DFT results

Nb6Si3S3Te2Se [P31m] by r2SCAN+D3(BJ) → density ρ 5.824 g/cm3, mean nearest-neighbor separation 2.553 angstrom, cell length a 6.187 angstrom, unit-cell edge length c 9.221 angstrom, Te–neighbour distance averaged over the 3 closest atoms 2.835 angstrom, Se–neighbour distance averaged over the 3 closest atoms 2.639 angstrom
Ca2PtAs2, thin (001)-oriented layer, approximately 10 Å thick, indexed in the ordered unit cell, with Bi on the outermost As sites by HSE06 → electronic DOS in a window of about ±0.2 eV centered on the Fermi energy 0.308 states/eV per atom
orthorhombic Mg2Rh3Si(010) surface [#65], 12.7 Å thin film by HSE06 → work function Φ 4.37 eV
trigonal Y3IrPtAgIn3 [#143] by r2SCAN+SOC → electronic DOS in a window of about ±0.4 eV centered on the Fermi energy 0.517 states/eV per atom
tetragonal LaRuGe3(100) surface [#107], 8.8 Å thin film by HSE03+SOC → calculated band-gap energy 0.00 eV
orthorhombic BeHgS2(010) surface [#31], 7.6 Å thin film by r2SCAN → E_surf 0.33 J m-2
tetragonal RbSrSb [#129] by PBEsol → G_Hill 7.12 GPa, Hill-averaged Young's modulus 18.62 GPa, c11 30.80 GPa, c12 3.45 GPa, c13 12.66 GPa, c33 27.53 GPa
orthorhombic Zn2NF [#70] by r2SCAN → mean atomic volume 11.1 Å³ per atom